First-principles data

[rev-vdW-DF2//r2SCAN+rVV10] Ta(110) with 0.8 F per nm² on its terrace, etch step *TaF + *F → TaF2(g) (the Ta is an adatom, and takes F from the terrace), 1.23 nm² cell (remark: not checked against measurements; its electronic state is in doubt): ΔEr for forming the adsorbed products, before they desorb = -0.46 eV
[r2SCAN on HSE06 geometries] cubic diamond (carbon), Ni_{C}, q = 0, S = 1, approx. C3v: integrated spin density summed over all C sites = 1.22 electrons, integrated spin density summed over all Ni sites = 0.78 electrons
[HSE06-D3//r2SCAN+rVV10] SiH2Cl2 on Ge(100)(2×1) with a single SH and a single H on each dimer, the SH groups aligned on one side of the row, non-dissociative adsorption, θ = 0.78 nm⁻² (remark: not checked against measurements): electronic adsorption energy ΔE_ads, exothermic negative = -0.51 eV
[r2SCAN] Pt (platinum) [Fm-3m, #225], (311) slab, 15.4 Å slab model cleaved along a stepped path, 2.79 Å by 9.24 Å cell, Pt atom 0.89 Å deeper than the atom nearest the vacuum (remark: a lower, probably false magnetic state was set aside): Bader effective charge Q = -0.01 e, d_min(Pt-Pt) = 2.666 Å
[RPBE//rev-vdW-DF2] reaction Ru(hfac)2(CO)2(g) + CH3CH2OH(g) → Ru(s) + 2 Hhfac(g) + CH3CHO(g) + 2 CO(g), Hhfac: hexafluoroacetylacetone (enol), hfac: hexafluoroacetylacetonate (remark: this method missed its lab check, putting depositions too far uphill): electronic energy of reaction = 2.14 eV, ΔG at 200 °C with each gas at 1 bar = -0.63 eV, ΔG at 300 °C with each gas at 1 bar = -1.15 eV, ΔG at 400 °C with each gas at 1 bar = -1.66 eV
[r2SCAN] GaSb (gallium antimonide), Sb_{Ga}, total magnetic moment 0 μB for q = +2 and 1 μB for q = +1: configuration coordinate displacement ΔQ for the +2/+1 transition = 1.95 amu^½ Å, peak atomic displacement for the +2/+1 charge-state pair = 0.07 Å
[r2SCAN] ZrN (zirconium nitride) [Fm-3m, #225], stretched along [111] with all other stress components relaxed to a constant 4 GPa hydrostatic pressure, stress and strain in excess of their hydrostatic values: true stress σ at a tensile strain of 1% = 3.35 GPa, true stress σ at a tensile strain of 2.5% = 8.41 GPa, true stress σ at a tensile strain of 5% = 16.7 GPa, true stress σ at a tensile strain of 7.5% = 25.0 GPa, true stress σ at a tensile strain of 10% = 33.4 GPa, true stress σ at a tensile strain of 12.5% = 41.4 GPa
[r2SCAN+rVV10] rock-salt MgO with 3 Be for Mg in 16 formula units, one quasi-random cell, stress-free, space group P1, pseudocubic axes a ≤ b ≤ c (remark: this method missed its lab check): soft-mode frequency ωs in the a direction = 409 cm⁻¹, fractional soft-mode contribution to ε_ion along b = 0.29, Δε_soft/ε_ion along c = 0.14
[r2SCAN] a-InGaZnO (In:Ga:Zn = 4:2:3), In atom (neighbours O at 2.06, 2.07, 2.11, 2.11 and 2.45 Å; nearest metal Zn at 3.19 Å; 5.25 Å from the defect) at an O vacancy holding one H (charge 0; as H on metal; the missing O was bonded to 3 In and 1 Zn; nearest metals In at 1.9 Å, In at 2.4 Å, Zn at 2.5 Å, In at 2.6 Å and Zn at 3.6 Å) (remark: a learned potential made the glass; it may ionize in a larger cell; this form is never the stable one in HSE06): spin-up minus spin-down s-electron count in the atomic PAW sphere = 0.006 electrons, atomic p spin population (PAW sphere) = 0.002 electrons, net spin of d character in the atom's projector augmented-wave sphere = 0.000 electrons
[r2SCAN with a full core hole] amorphous Ga2O3, O atom (neighbours Ga at 1.83 Å (which has 4 O), Ga at 1.87 Å (4 O), Ga at 1.91 Å (5 O); 3.2 Å from the defect) at an O vacancy (charge +2; the missing O was bonded to 3 Ga; nearest metals Ga at 1.8 Å, Ga at 2.1 Å, Ga at 2.4 Å, Ga at 2.8 Å and Ga at 3.3 Å) (remark: such values missed their lab check; a learned potential made the glass; the structure isn't a minimum in HSE06; includes a lasting rearrangement of the glass): O K-edge XANES onset shift (same atom, with defect minus without) = 0.96 eV, E_centroid(with defect) − E_centroid(without defect) for the same atom's O K-edge absorption = 0.46 eV
[transition-state theory with Eckart tunneling on CCSD(T)//ωB97X-D3(BJ)] gas-phase protolysis TiCp(OH)Cl2 + H2O → TiCp(OH)2Cl + HCl (remark: the same calculation in ωB97M-V missed its lab check on rates; its basis overbinds saddles with such heavy atoms, so the barrier is probably too low): log₁₀[k∞(100 °C)/(cm³ molec⁻¹ s⁻¹)] = -19.6, log₁₀[k∞(200 °C)/(cm³ molec⁻¹ s⁻¹)] = -18.5, log₁₀[k∞(300 °C)/(cm³ molec⁻¹ s⁻¹)] = -17.8, log₁₀[k∞(400 °C)/(cm³ molec⁻¹ s⁻¹)] = -17.3
[HSE06 + transition-state theory with a kT/h prefactor] an N dangling bond (backed by two Si) near the interface of Si3N4 on GaN(1-100), 3.1 Å into the amorphous Si3N4 from interface 1, total charge 0, reaction: N• + H2 → N-H + H (remark: one path at one site in one model; not checked against measurements): log10(kf/s⁻¹) with zero-point energy correction at 125 °C = 9.8, log10(kf/s⁻¹) with zero-point energy correction at 400 °C = 11.3, log10(k_reverse [s⁻¹]) at 125 °C, incl. ZPE = 1.3, log10(k_reverse [s⁻¹]) at 400 °C, incl. ZPE = 6.3
[r2SCAN+rVV10] antipolar Pbca ZrO2 (201) slab in vacuum (8 cation layers), indices for (a, b, c) = (10.1, 5.3, 5.1) Å, 6 H2O(ads) per 75 Å² on each side (remark: not checked against measurements): effective coordination number (ECN) in cation layer 1 from the surface, top and bottom averaged = 6.3, effective coordination number (ECN) in cation layer 2 from the surface, top and bottom averaged = 6.8, effective coordination number (ECN) in cation layer 3 from the surface, top and bottom averaged = 6.8, effective coordination number (ECN) in cation layer 4 from the surface, top and bottom averaged = 6.8
[r2SCAN] C-type yttrium oxide, N_{O}–Si_{Y}, charge +4, C1 symmetry, local vibrational mode: the 5th highest of 6: fraction of the mode's kinetic energy localized on the defect's N atom = 0.47, mode kinetic energy fraction on O at 1.46 Å from the defect's N = 0.30, fraction of the mode's kinetic energy localized on the defect's Si atom = 0.09, mode kinetic energy fraction on O at 1.48 Å from the defect's N = 0.03, mode kinetic energy fraction on O at 1.63 Å from the defect's Si = 0.03, angle of the mode eigenvector to a ⟨100⟩ axis at the defect's nitrogen atom = 19 deg
[r2SCAN+rVV10] hydroxylated anatase TiO2(001) slab with 4.7 terminally bound OH per nm² of surface, surface O atom (bonded to H and 2 Ti; 1.0 Å below the adsorbate-free surface's top heavy atom) beside the adsorbed product of the step O-TiBr3* + H2O → O-TiBr2(OH)* + HBr (earlier: TiBr4 binds at O-H and loses Br as HBr), adsorbed at an areal density of 0.78/nm² (remark: the real surface's full reconstruction is left out; the product may have lower forms): bond distance R(O–H) = 0.97 Å, length of the shortest oxygen–titanium bond = 1.92 Å, longest O-Ti bond distance = 2.23 Å
[r2SCAN with a full core hole] amorphous GaZnO_x (Ga/Zn = 5/1), O atom (neighbours Ga at 1.87 Å (which has 4 O), Ga at 1.91 Å (4 O), Ga at 1.93 Å (4 O); 1.81 Å from the defect) at an O vacancy (charge +2; the missing O was bonded to 2 Ga and 2 Zn; nearest metals Ga at 2.2 Å, Ga at 2.4 Å, Zn at 2.5 Å, Zn at 2.7 Å and Ga at 3.0 Å), spectrum broadened by 1 eV, photon energies calibrated using the experimental ZnO peak (remark: such values missed their lab check; a learned potential made the glass; includes a lasting rearrangement of the glass): O K-edge XANES onset energy at σ = 0.25 Mb = 533.28 eV, intensity-weighted mean energy of the O K-edge absorption (528–548 eV) = 538.45 eV, energy position of peak 1 of 2 in the O K-edge X-ray absorption near-edge structure = 534.4 eV, O K-edge XAS peak position (peak 2 of 2) = 537.8 eV
[r2SCAN] amorphous InGaO_x (In/Ga = 3/1), hydroxyl's O at interstitial H (charge -1; with two electrons trapped on metals) (remark: such values missed their lab check; a learned potential made the glass; most sites may ionize in a larger cell; some sites aren't minima in HSE06; some sites include a lasting rearrangement of the glass; most sites are probably less stable than at charge +1): 32-site mean of the magnitude of C_Q = eQV_zz/h for O-17 = 5.37 MHz, minimum absolute nuclear quadrupole coupling constant C_Q of oxygen-17 among 32 sites = 1.35 MHz, highest absolute value of C_Q(¹⁷O) across 32 sites = 7.34 MHz, 1σ spread in the magnitude of C_Q(¹⁷O) across 32 sites = 1.29 MHz, ¹⁷O NQCC magnitude abs(C_Q), averaged over the 13 sites where it is bonded to 2 In = 5.95 MHz, average absolute ¹⁷O quadrupole coupling constant C_Q for the 5 sites where O is bonded to 2 In and 1 Ga = 5.79 MHz
[PBEsol] Rh (rhodium) [Fm-3m, #225], tungsten impurity atom on the (111) facet, substitutional W in the Rh edge row of a close-packed step (type B, triangular microfacet), W–W spacing 8.0 Å along the step, unreconstructed vicinal (332) with 12.3 Å terraces: height relative to the unrelaxed step edge = -0.17 Å, in-plane offset Δx from the unrelaxed step edge in the step-down direction = -0.16 Å, closest W-Rh contact = 2.45 Å
[r2SCAN + harmonic transition-state theory] a C dangling bond (backed by three Si) near the interface of SiO2 on the polar faces of 4H-SiC (model 3), 0.7 Å into the 4H-SiC from interface 2, the C face, (000-1), of 4H-SiC against SiO2, total charge +1, reaction: C-H → bare C + H in a nearby bond (remark: one path at one site in one model; the bonds that change differ from those named; only H's modes are counted; no tunnelling; the same calculation in HSE06 missed its lab check): factor by which the forward reaction is faster with hydrogen than with deuterium at 125 °C = 3.4, factor by which the forward reaction is faster with hydrogen than with deuterium at 400 °C = 2.2
[r2SCAN with HSE06 band edges] Al3 As4 In1 [P-43m, #215], Gd_{In}, ordered alloy: sole stable charge state = 0.00 e
[rev-vdW-DF2] SiH3N(CH3)2/CoSi2(110) with mixed Co/Si termination (remark: an adsorbed state has a lower form, perhaps behind a barrier): ΔZPE of adsorption = 0.06 eV, q_Bader(ads) = 0.06 e, work-function difference between the surface with and without the adsorbate, one adsorbate per 1.21 nm² = -0.84 eV, highest harmonic vibrational frequency of the adsorbate = 3010 cm⁻¹
[r2SCAN] a-InGaZnO (In:Ga:Zn = 2:1:2), In atom (with a share of the trapped electrons; neighbours O at 2.10, 2.13, 2.21 and 2.36 Å; nearest metal In at 2.86 Å; 2.94 Å from the defect) at interstitial H (charge -1; as a hydroxyl; nearest metals In at 2.6 Å, Zn at 2.6 Å, Zn at 2.6 Å, In at 2.7 Å and In at 2.8 Å) (remark: such values missed their lab check, which had only other elements; a learned potential made the glass; it may ionize in a larger cell; metals trap two of the electrons, and in HSE06 such forms are almost never as stable as charge +1): C_Q(¹¹⁵In) = 166 MHz, asymmetry parameter η of the electric field gradient tensor = 0.27
[r2SCAN+rVV10] glassy SnO2, reaction Sn-O + H2 → Sn-H + H-O of one molecule with one Sn-O bond, at a typical 2.03 Å bond making Sn–O–Sn angles of 107° and 127°, target Sn bonded to 6 O, leaving O to 3 Sn (remark: barely checked against measurements; a learned potential made the glass; probably about 0.2 eV too low, to judge by coupled cluster on molecules; the search is unsure in glasses with a metal; reducing the cations instead may be far more favourable; the attacked bond doesn't fully break): energy of the transition state with respect to the separated reactants (free molecule and glass) = 2.10 eV, barrier height from the molecule's lowest-energy configuration adjacent to the bond = 1.74 eV
[r2SCAN+rVV10] hydroxylated wurtzite ZnO(0001), OH_br density = 5.6 nm⁻² (br = bridging), reaction O-ZnEt* + H2O2 → O-Zn(OEt)* + H2O (oxidant's insertion; following O-H* + ZnEt2 → O-ZnEt* + C2H6; the grafted Zn is bonded to one O and one OH of the surface), A = 1.08 nm² per surface cell (remark: other bonds change too; the polar slab has an unscreened field): ZPE(separated products) − ZPE(separated reactants) = 0.04 eV
[r2SCAN+rVV10] amorphous HfO2 with a surface OH density of 6.7 nm⁻², surface Hf atom (bonded to 6 O, and to C of the adsorbate; 3.1 Å below the adsorbate-free surface's top heavy atom; one of 2 alike) beside intact adsorbed CH2, adsorbed at an areal density of 0.84/nm² (remark: one small patch, and a learned potential made the glass; at best metastable, as a reacted form is lower; a bond of the surface opens): length of the shortest hafnium–oxygen bond = 2.02 Å, longest Hf-O bond distance = 2.24 Å, r(Hf_surf–C_ads) = 2.54 Å
[ωB97M-V/SMD//B3LYP-D4] third transition state in the aqueous cleavage of the Si-O bond of SiF-O at a corner of the prism Si6O9, on the edge between its two triangles, whose other corners bear H (a cluster model of SiO2) by water (helped by H3PO4), 3 further explicit waters, etchant at 1 mol/L, associative path; at this point: Si-O breaks and 2 H transfers: WBI(Si–O_leaving) = 0.37, intrinsic atomic orbital partial charge on the central silicon atom = 1.92 e, IAO charge q(O) of the leaving atom = -0.92 e
[r2SCAN+rVV10 on rescaled r2SCAN geometries] Ru1 Ti1 [Pm-3m, #221], O_{i}, most favorable position, O surrounded by 2 Ru and 4 Ti atoms, with respect to O in gaseous O2 (remark: not checked against measurements): dissolution energy neglecting zero-point vibrations = -1.64 eV, solution energy E_sol with r²SCAN ZPE = -1.61 eV
[LC-ωPBE-D3(BJ)/SMD//B3LYP-D4 with no outer waters] aqueous conversion of [La(H3SiO4)2(H2O)6]⁺ (square antiprismatic, singlet, ligand bound by 2 O, protonated at O ×6) to [La(H3SiO4)2(H2O)4]⁺ (octahedral, singlet, ligand bound by 2 O, protonated at O ×6), balanced by liquid water; ligand, in any protonation state: silicate (remark: not checked against measurements): standard Gibbs free energy change at 25 °C = 12.5 kJ/mol
[optB88-vdW//rev-vdW-DF2] AlH(acac) adsorbed on Al/Cu-terminated η2-CuAl(001) (axes b < c < a), acac: acetylacetonate (remark: the same calculation in rev-vdW-DF2 missed its lab check): formation energy (reference phases: Al(s), CH4(g), H2O(g), H2(g)) = 1.31 eV
[ωB97M-V/SMD//B3LYP-D4] N(CH3)4⁺-assisted Ge–Si cleavage by aqueous OH⁻ in the Ge(SiH3)2(OH)-SiH3 model of SiGe, 3 extra explicit H2O, [preassociated etchant] = 1 M, associative mechanism (remark: this method missed its lab check; ωB97M-V's barriers for Ge and SiGe are far above those from measured etch rates): gas-phase electronic contribution to the activation free energy at 25 °C = -9.0 kJ/mol, contribution of implicit solvation to the free energy of activation at 25 °C = 38.8 kJ/mol, zero-point energy contribution to the Gibbs free energy of activation at 25 °C = -2.8 kJ/mol, thermal enthalpy part of the Gibbs energy barrier at 25 °C = -0.6 kJ/mol, −TΔS‡ at 25 °C = 57.7 kJ/mol
[LAK on r2SCAN geometries] a-InGaZnO (In:Ga:Zn = 3:2:1), In atom (bonded to 5 O and 1 H; to 6 O without the defect; 2.24 Å from the defect) at an O vacancy holding two H (charge +2; as one H on metal and a hydroxyl; the missing O was bonded to 3 In and 1 Ga; nearest metals In at 2.1 Å, In at 2.2 Å, Ga at 2.4 Å, In at 2.4 Å and Ga at 3.7 Å) (remark: such values missed their lab check, which had only other elements; a learned potential made the glass): C_Q(¹¹⁵In) = 279 MHz
[r2SCAN+rVV10] shorted metal-ferroelectric-metal structure of Pca2_1 Hf0.5Zr0.5O2(001) with O-terminated IrO2(100) as top and bottom electrodes, 8 cation planes thick, ordered alloy, rutile IrO2 strained to fit the film, abrupt single-domain model, polarization counted from cubic fluorite, with 1/2 O removed for each outermost cation at its top interface, polarized away from the top interface, at the interface that the polarization points away from (remark: not checked against measurements; the film reconstructed here): interfacial separation (outermost film cations to first electrode plane) = 1.49 Å, interface-plane rumpling on the electrode side = 0.23 Å, Bader charge per unit area of the electrode half nearer the interface = -3.55 e/nm², mean O Bader charge (outermost O sites of the film) = -1.14 e, maximum height of the film's O atoms above its outermost cation plane = 1.05 Å